DFT results

harmonic transition-state theory on rev-vdW-DF2 predicts that the reaction Ti(N(CH3)2)2Cl* + Al(CH3)3Cl* → Ti(N(CH3)2)2(CH3)Cl* + Al(CH3)2Cl* on Al-terminated γ-TiAl(110) (remark: this method missed its lab check on barriers; only an estimate, as no saddle converged) has a 300 °C reverse rate constant per site at unit coverages, log10(k/s⁻¹) of -2.1. scalar-relativistic PBE0 predicts that a two-atom system of uncharged Br and Os in free space (lowest-energy electronic solution found, vs. two non-interacting atoms) (remark: not checked against measurements) has an energy relative to the separated atoms at R = 0.8 Å of 550.7 eV, an energy relative to the separated atoms at R = 0.9 Å of 339.9 eV and an energy relative to the separated atoms at R = 1 Å of 212.6 eV. transition-state theory on rev-vdW-DF2//r²SCAN+rVV10 gives the reaction benzotriazole → C6H4N3* + H* (by N-H scission) on Mo(110) (clean surface) (1.12 nm² periodic slab, gas held at 10 Pa) (remark: this method missed its lab check on sticking probabilities; with estimated vibrations) a log10(r_net / s⁻¹) per site at 150 °C, competing reactions neglected of 3.1, a log10(r_net / s⁻¹) per site at 250 °C, competing reactions neglected of 4.2, a log10(r_net / s⁻¹) per site at 350 °C, competing reactions neglected of 4.3 and a log10(r_net / s⁻¹) per site at 450 °C, competing reactions neglected of 4.3. LAK on r²SCAN geometries predicts that a Ga atom (bonded to 4 O; 3.59 Å from the defect) at interstitial H (charge -1; as a hydroxyl; nearest metals Zn at 2.4 Å, In at 2.6 Å, In at 3.0 Å, Ga at 3.2 Å and Ga at 3.2 Å) in low-density amorphous InGaZnO₄ (5.24 g/cm³) (remark: such values missed their lab check; a learned potential made the glass; metals trap two of the electrons, and in HSE06 such forms are almost never as stable as charge +1; includes a lasting rearrangement of the glass) has a ⁷¹Ga C_Q of 19.6 MHz. optB88-vdW//rev-vdW-DF2 gives the bond-breaking step that turns adsorbed Ti(NH)Cl into adsorbed Ti(NH) plus chlorine adatom on N/Ti-terminated TiN(100) (remark: this method puts whole depositions too far uphill) a reaction energy for separately adsorbed reactants and products of 1.44 eV. HSE06-D3(BJ)//r²SCAN+rVV10 predicts that H2 adsorbed on amorphous SiO2 with 4.1 OH per nm², carrying the product of O-H* + WF6 → O-WF5* + HF (1.45 nm² cell) (remark: not checked against measurements; one patch of a glass that a learned potential made; the reference surface relaxed to a lower form; the slab has a lower form) has an E_ads of the molecule (negative = bound) of -0.07 eV. r²SCAN+rVV10 gives SiCl₂/fluorinated α-Al₂O₃(0001) (15.3 bridging F nm⁻²) (undissociated, 0.73 molecules/nm²) a shortest nonbonded Cl···F distance between adsorbate Cl and surface F of 3.24 Å and a largest change in silicon-chlorine bond length on adsorption of 0.006 Å. scalar-relativistic LDA gives a two-atom system of uncharged Na and Cs in free space (lowest-energy electronic solution found, vs. two non-interacting atoms) (remark: not checked against measurements; the basis may hold a barely bound electron too tightly) an energy relative to the separated atoms at R = 0.35 Å of 3006.5 eV. HSE06-D3(BJ)//r²SCAN+rVV10 predicts that the reaction Al* + 3 F* + 3 Hacac(g) → Al(acac)3(g) + 3 HF(g) at the added Al atom (originally bonded to 5 F) on AlF₃/α-AlF₃(01-12) with one AlF₃ unit added (simulation cell with a 1.92 nm² cross-section parallel to the surface) (remark: r2SCAN+rVV10 missed its lab check on which materials etch) has an overall reaction energy per atom removed of 2.02 eV. LAK on r²SCAN geometries predicts that an O atom (bonded to 1 Ga and 3 Zn; 3.07 Å from the defect) at interstitial H (charge -1; as H on metal; nearest metals Zn at 1.6 Å, Zn at 1.8 Å, Zn at 2.6 Å, Ga at 2.9 Å and Zn at 3.2 Å) in amorphous Ga-Zn-O with Ga:Zn = 1:5 (remark: such values missed their lab check; a learned potential made the glass; usually not the lowest form at this charge) has a ¹⁷O quadrupole coupling C_Q (eQV_zz/h) of -2.93 MHz. HSE predicts that Cu incorporated on the Si sublattice (CuSi) in 4H-silicon carbide [P6₃mc] (at the h site of Si, total magnetic moment 2 μ_B for q = -1 and 1 μ_B for q = -2) has an ε(-2/-1) − E_v of 1.86 eV and an E_c − ε(-2/-1) of 1.28 eV. r²SCAN predicts that Y incorporated on the Hf sublattice (YHf) in orthorhombic hafnium oxide [Pca2₁] (total magnetic moment 1 μB for q = 0 and 0 μB for q = -1) (remark: the same atoms are lower as another defect; such values missed their lab check) has a ħω_eff, charge state q = 0, along the 0/-1 configuration coordinate of 19 meV, a reorganisation energy λ for q = -1, starting at the q = 0 equilibrium geometry of 0.95 eV, a HR factor, q = -1, starting at the q = 0 geometry of 27, a ħω_eff, charge state q = -1, along the 0/-1 configuration coordinate of 28 meV and an emission bandwidth at 0 K for electron capture by a center of charge 0 of 0.53 eV. RPBE//rev-vdW-DF2 predicts that the reaction CH3C(CH3)C(CH3)CH3* → CH3C(CH2)C(CH3)CH3* + H* on Ru(0001) (remark: the reactant is unbound in this method, so this means little) has an activation energy from the adsorbed reactant of 0.34 eV. B2GP-PLYP-D3(BJ)//ωB97X-D3(BJ) gives the gas-phase dissociative ionization e⁻ + MoO2Cl(OEt) → MoOCl(OEt)⁺ + O + 2 e⁻ (remark: not checked against measurements) a thermodynamic threshold energy at 0 K of 14.47 eV. r²SCAN predicts that SnO2 (P42/mnm) with H on 1.04% of the O sites (5.7×10²⁰ cm⁻³) (periodic array of neutral dopants, at the undoped r2SCAN lattice, no spin-orbit coupling) (remark: not checked against measurements) has a relative band velocity at E_F (doped/undoped, with the dopant-array band-folding correction) of 0.89, a band-unfolding weight on the Fermi surface of 92 %, a hydrogen admixture in the band at the Fermi energy of 0.5 % and a Fermi-surface band character from the original atom on the dopant site, before substitution of 0.5 %. HSE06 on r²SCAN geometries gives amorphous In-Ga-Zn-O (In:Ga:Zn = 4:1:1) (in the absence of defects) (remark: such values missed their lab check; a learned potential made the glass) a mean absolute C_Q(¹⁷O), avg. of 4 quenched samples of 3.38 MHz, a mean absolute ¹⁷O quadrupolar coupling constant C_Q (minimum of 4 quenched samples) of 3.12 MHz, a largest site-averaged ¹⁷O C_Q magnitude among 4 quenched models of 3.55 MHz, a scatter (1σ) of the mean size of the quadrupole coupling C_Q of ¹⁷O (over 4 quenched samples) of 0.18 MHz, a mean size of the quadrupole coupling C_Q of ⁶⁷Zn (mean over 4 quenched samples) of 24.6 MHz and a mean size of the quadrupole coupling C_Q of ⁶⁷Zn (lowest of 4 quenched samples) of 22.0 MHz. RPBE on rescaled r²SCAN geometries gives a free-standing 1.11 nm thick (111) film of Ir [Fm-3m] (5 atomic layers, with 7.8 O atoms/nm² adsorbed in an ordered layer on the top face, 300 K, current along [1-21]) (remark: not checked against measurements) a ballistic conductance per unit width at E − E_F = -0.2 eV of 21.0 G₀/nm, a ballistic conductance per unit width at E − E_F = -0.1 eV of 21.1 G₀/nm, a ballistic conductance per unit width at E − E_F = +0.1 eV of 20.2 G₀/nm and a ballistic conductance per unit width at E − E_F = +0.2 eV of 18.7 G₀/nm. PBEsol on r²SCAN+rVV10 geometries predicts that a polar o-phase (Pca21) Hf₀.₅Zr₀.₅O₂ (001) film with 6 layers of metal ions and vacuum on both sides (polar axis: c, cation order: alternating Hf/Zr planes, NH₃ uptake per face: 1 per 26 Å² cell, face labels: by as-cut polarization) (remark: not checked against measurements; the film left that phase as it relaxed, and what it became depends on the search; rough, as the bare film leaves this phase) has an adsorption energy per NH₃ relative to the bare film (negative if favorable) of -1.322 eV. HSE06 on r²SCAN geometries predicts that a Ga atom (neighbours O at 1.87, 1.89, 1.92, 1.94 and 2.06 Å; nearest metal Ga at 2.89 Å; 4.52 Å from the defect) at an O vacancy (charge +1; the missing O was bonded to 2 Ga; nearest metals Ga at 1.9 Å, Ga at 2.9 Å, Ga at 3.1 Å, Ga at 3.4 Å and Ga at 3.5 Å) in Ga₂O₃ in the amorphous state (remark: not checked against measurements; a learned potential made the glass; this method's Ga and In couplings were 30 to 70% too small in two measured radicals; the isotropic part lacks core polarization; this form is never the stable one in HSE06) has an A_iso(⁶⁹Ga) of 30.4 MHz, a smallest-magnitude ⁶⁹Ga A-tensor principal value of 29.3 MHz, a principal ⁶⁹Ga HFCC (middle in magnitude) of 29.9 MHz and a ⁶⁹Ga hyperfine principal value (largest in magnitude) of 32.0 MHz. ωB97M-V//ωB97X-D3(BJ) gives the gas-phase dissociation SnCl2(NH3)⁻ (in loosely held pieces) → SnCl(NH3)⁻ (as loosely held pieces) + Cl (remark: not checked against measurements) a dissociation energy at 0 K of 4.24 eV. r²SCAN gives an In atom (neighbours O at 2.07, 2.09, 2.11, 2.18 and 2.25 Å; nearest metal Ga at 3.08 Å; 4.05 Å from the defect) at an O vacancy (charge +1; the missing O was bonded to 1 In and 3 Ga; nearest metals In at 2.0 Å, Ga at 2.1 Å, Ga at 2.2 Å, Ga at 2.4 Å and Ga at 3.1 Å) in amorphous In-Ga oxide (In:Ga = 1:2) (remark: not checked against measurements; a learned potential made the glass; this method's Ga and In couplings were 30 to 70% too small in two measured radicals; the isotropic part lacks core polarization; this form is never the stable one in HSE06) an isotropic hyperfine constant A_iso of ¹¹⁵In of 78.3 MHz, a smallest-magnitude principal value of the ¹¹⁵In hyperfine tensor of 77.6 MHz, a second-strongest principal hyperfine coupling to the indium-115 nucleus of 77.7 MHz and a ¹¹⁵In A-tensor principal value (largest by absolute value) of 79.5 MHz. r²SCAN+rVV10 gives the reaction SnH4(g) + H* → SnH3* + H2(g) (exchange with a surface group; the two bonds swap partners) at a surface Si atom that is rebonded to a step on H-covered Si(001)-2×1 with rebonded SB steps (4.73 nm² cell) a zero-point correction to E_a from the adsorbed state of -0.02 eV, a zero-point correction to E_TS, with the separated reactants as the zero of energy of 0.01 eV, a ZPE contribution to the adsorption energy of the precursor state before reaction of 0.02 eV and a ZPE correction to the reaction energy, separated reactants → separated products of -0.09 eV. r²SCAN+rVV10 predicts that single Pt adatom on a free-standing pristine GaS monolayer (at the lowest-energy site) has a distance from the sheet's mid-plane of 0.31 Å, a Q_B(Pt) of -1.23 e, a Hirshfeld spin moment of Pt of 0.00 Bohr magnetons, a spin moment of the whole cell (N↑ − N↓) of 0 Bohr magnetons and a nearest-neighbour Pt–Ga distance of 2.42 Å. rev-vdW-DF2 predicts that the reaction acac* + HCOOH* → Hacac* + HCOO* on Co(0001) (Hacac: acetylacetone (enol), acac: acetylacetonate) (remark: this method missed its lab check) has an energy barrier measured from the isolated adsorbed reactants of 0.50 eV. r²SCAN ΔSCF on HSE06 geometries predicts that an O atom (bonded to 2 Zn at 1.92 to 2.04 Å and 1 In at 2.04 Å; 6.6 Å into the amorphous InGaZn4O7 from the interface) in a stack of non-crystalline Al₂O₃ layer over a non-crystalline InGaZn₄O₇ underlayer (remark: atoms' shifts narrowly missed their lab check; one small model of the interface) has an O 1s core-level shift with respect to the mean binding energy in the a-InGaZn₄O₇ interior of -0.34 eV. rev-vdW-DF2 with HSE06 band edges predicts that As in an interstitial position (Asᵢ) in tungstenite (tungsten disulfide) [P6₃/mmc] (Δμ_i = 0 for all elements, relative to the elemental phases) (remark: a lower state may be missing; not checked against measurements) has a defect formation energy E^f for a mid-gap Fermi level of 4.64 eV and a ground-state defect charge for E_F − E_V = E_g/2 of -1 e. PBE0-D3(BJ)//ωB97X-D3(BJ) predicts that gaseous Zr(MeCp)Me(OMe)⁻ (singlet, anion of: methoxo(methyl)(methylcyclopentadienyl)zirconium) has a S–T gap E_triplet − E_singlet (without ZPVE) of 0.02 eV. scalar-relativistic r²SCAN predicts that a two-atom system of uncharged Au and Pb in free space (lowest-energy spin-unrestricted solution found) has a ⟨S²⟩(R = 0.45 Å) of 0.75, a ⟨S²⟩(R = 0.5 Å) of 0.75, a ⟨S²⟩(R = 0.6 Å) of 3.76, a ⟨S²⟩(R = 0.7 Å) of 0.76, a ⟨S²⟩(R = 0.8 Å) of 0.75 and a ⟨S²⟩(R = 0.9 Å) of 0.75. ωB97M-V/SMD//B3LYP-D4 with no outer waters gives the aqueous conversion of [In(C3H2O4)(H2O)4]⁺ (octahedral, singlet, ligand bound by 2 carboxyl O) to [In(C3H3O4)(OH)(H2O)4]⁺ (octahedral, singlet, ligand bound by 1 carboxyl O, protonated at carboxyl O) (balanced by liquid water; ligand, in any protonation state: malonate) (remark: not checked against measurements) a Gibbs energy change under standard-state conditions at 25 °C of 15.3 kJ mol⁻¹. DFT-LDA predicts that wurtzite GaN doped with 33.3% Sc on the cation sites (single-domain (0001) epitaxial film, +1% biaxial strain, alloy modeled by one Ga₃₂Sc₁₆N₄₈ SQS) (remark: not checked against measurements) has an elastic modulus C11 of 281 GPa, an elastic modulus C12 of 141 GPa, an elastic modulus C13 of 126 GPa, an elastic modulus C33 of 207 GPa and an elastic modulus C44 of 81 GPa. RPBE predicts that the Σ3 (441)/(225)[1-10] asymmetric tilt grain boundary in fcc Al (remark: not checked against measurements) has a work of separation (W_sep) of 1.56 J m⁻². DLPNO-CCSD(T)/CBS//B3LYP-D4 plus ωB97M-V/SMD solvation gives F⁻-induced Si–O bond scission in the SiO₂ model cluster Si(OH)₂F-OSi(OH)₃ in water (3 extra explicit H2O, [etchant] = 1 M, associative pathway) (remark: this method missed its lab check; the change with temperature is unreliable) a log10 of the Eyring rate constant per bond (s⁻¹) at 80 °C and 1 M etchant of 2.6.